First-principles data

MoMg2B6(0001) surface (P6/mmm, #191), terminated by Mg2Mo over 6 B and, on the other side, terminated by 6 B over Mg2Mo by DFT-r2SCAN => avg. surface energy γ_s 2.76 J m⁻², isotropic part of the mean tensile surface stress 2.3 N/m
PSe (P21/c), (10-1) surface, ending in Se over P, from the bulk band edges by r²SCAN+rVV10 => ionization energy 5.78 eV
Hf4N(110) surface (Pm-3m, #221), terminated by 2 Hf over Hf2N by DFT-r2SCAN => workfunction 3.38 eV
Tl13Na3K8(10-11) surface (R-3m, #166), terminated by Na over 2 K by DFT-r2SCAN => workfunction 2.07 eV
VCa3N3 (Cmcm, #63), H_i defect, under the most favorable growth conditions for the defect by r²SCAN with HSE06 band edges => defect formation energy of the +1 charge state for E_F at the valence band edge -0.14 eV, defect formation energy of the 0 charge state for E_F at the valence band edge 0.79 eV, defect formation energy of the -1 charge state for E_F at the valence band edge 2.68 eV
β-trisilicon tetranitride (P63/m, #176), Mg_Si–Si_N by PBE0 => binding energy of the complex ((Mg_Si–Si_N)• from Mg_Si× + Si_N•, energy cost of separating the pair) 5.30 eV, binding energy of the complex ((Mg_Si–Si_N)× from Mg_Si′ + Si_N•, energy cost of separating the pair) 2.80 eV, binding energy of the complex ((Mg_Si–Si_N)′ from Mg_Si′′ + Si_N•, energy cost of separating the pair) 0.59 eV, binding energy of the complex ((Mg_Si–Si_N)′′ from Mg_Si′′ + Si_N×, energy cost of separating the pair) 0.30 eV, binding energy of the complex ((Mg_Si–Si_N)′′′ from Mg_Si′′ + Si_N′, energy cost of separating the pair) -1.15 eV
Pt2BaS3(100) surface (P41212, #92), terminated by Pt over S, from the bulk band edges by DFT-HSE06 => ionization energy 4.95 eV
AgYSb2(100) surface (P4/nmm, #129), terminated by AgYSb2 over AgYSb2 by DFT-r2SCAN => E_surf 0.96 J m⁻²
monoclinic hafnium(IV) oxide (P21/c, #14), F_O–N_O by DFT-HSE06 => binding energy of the complex ((F_O–N_O)••••• from F_O• + N_O••••, energy cost of separating the pair) -0.73 eV, binding energy of the complex ((F_O–N_O)••• from F_O• + N_O••, energy cost of separating the pair) -0.32 eV, binding energy of the complex ((F_O–N_O)× from F_O• + N_O′, energy cost of separating the pair) 0.37 eV, binding energy of the complex ((F_O–N_O)′ from F_O× + N_O′, energy cost of separating the pair) 0.24 eV
delafossite CuLaO2 (R-3m, #166), F_O defect by DFT-HSE06 (remark: further charges may be stable) => (1-/1+) charge transition level above the VBM 2.86 eV, (1-/1+) charge transition level below the CBM 1.00 eV
Pt2KS3 (R-3m, #166), F_S defect, under the most favorable growth conditions for the defect by r²SCAN with HSE06 band edges => formation energy for E_F in the middle of the band gap 2.52 eV
BaSiP2O8(11-2) surface (C2/m, #12), terminated by O over O and 2 O by DFT-r2SCAN => vertical relaxation of surface oxygen (negative towards the centre of the slab) -0.09 Å
Ti2ZrPb3O9 (Cm, #8), V_Zr defect by r²SCAN with HSE06 band edges (remark: further charges may be stable) => zero-phonon line (ZPL) for electron capture at q = 0 2.68 eV, Franck–Condon relaxation energy on electron trapping by the 0 charge state 0.85 eV, mean phonon energy of the q → q − 1 electron-capture transition with q = 0 109 meV, classical barrier for nonradiative electron capture in the 0 charge state 0.98 eV, luminescence peak if a centre of charge 0 captures an electron radiatively 1.83 eV, emission bandwidth at 300 K for electron capture by a center of charge 0 0.73 eV
RhMgSr2 (R3m, #160) by r²SCAN+rVV10 => E_exf 33.5 meV Å⁻², layer exfoliation energy (ΔE_exf) 145 meV per atom, N(E_F) of the monolayer 0.37 per eV per atom, monolayer work function 2.70 eV, net magnetic moment of the monolayer 0.31 μB per formula unit
AlTaO4 (aluminum orthotantalate) (Pbcn, #60), O vacancy diffusion, ion charge: -2, path: the easiest by HSE06 on a learned potential's paths => migration energy 1.37 eV
Nb2Ca4O9(001) surface (P21/c, #14), terminated by a half-occupied layer of O over CaO, from the bulk band edges by DFT-r2SCAN => electron affinity χ 2.99 eV